{"compound": "silanol-terminated SiO2(101) in the α-cristobalite structure, αOH = 4.9 OH/nm² (single silanols only)", "system": "reaction O-Si(OEt)3* + O3 → O-Si(OEt)2(OCHMe-OOOH)* (oxidant's insertion; following O-H* + Si(OEt)4 → O-Si(OEt)3* + EtOH; the grafted Si is bonded to one O of the surface), cell cross-section 1.63 nm² parallel to the surface", "method": "transition-state theory on r²SCAN+rVV10", "remark": "not checked against measurements; one determinant describes ozone poorly", "log₁₀ of the rate of crossing the barrier from the gas, per free site, in s⁻¹, at p = 1 Torr and T = 100 °C": 1.8, "log₁₀ of the rate of crossing the barrier from the gas, per free site, in s⁻¹, at p = 1 Torr and T = 200 °C": 1.9, "log₁₀ of the rate of crossing the barrier from the gas, per free site, in s⁻¹, at p = 1 Torr and T = 300 °C": 2.0, "log₁₀ of the rate of crossing the barrier from the gas, per free site, in s⁻¹, at p = 1 Torr and T = 400 °C": 2.2, "log10(k/s⁻¹) from the adsorbed state at 100 °C": 7.3, "log10(k/s⁻¹) from the adsorbed state at 200 °C": 8.3}
{"compound": "Si(100)-(2×1) with a monolayer of hydrogen (one H on every dimerized Si)", "system": "reaction Si-H* + BCl3 → Si-Cl* + BHCl2 (ligand's swap with surface hydrogen), calculated in a cell of 1.18 square nanometers", "method": "transition-state theory on HSE06-D3(BJ)//r²SCAN+rVV10 with a ωB97M-V cluster correction", "remark": "not checked against measurements", "base-10 logarithm of the forward reaction rate (s⁻¹ per vacant site) for the gaseous reactant at 1 Torr and 100 °C": -4.4, "base-10 logarithm of the forward reaction rate (s⁻¹ per vacant site) for the gaseous reactant at 1 Torr and 200 °C": -3.2, "base-10 logarithm of the forward reaction rate (s⁻¹ per vacant site) for the gaseous reactant at 1 Torr and 300 °C": -2.4, "base-10 logarithm of the forward reaction rate (s⁻¹ per vacant site) for the gaseous reactant at 1 Torr and 400 °C": -1.8, "log10(k/s⁻¹) from the adsorbed state at 100 °C": 2.2, "log10(k/s⁻¹) from the adsorbed state at 200 °C": 4.2}